Computed values

Q: What does DFT-r2SCAN give for Ni2Pd2GeSi [P4mm]?
A: The bulk modulus B is 187 GPa.

Task: estimate the DFT-r2SCAN result for TbIrSi [Pnma].
Answer: DOS at EF 0.36 per eV per atom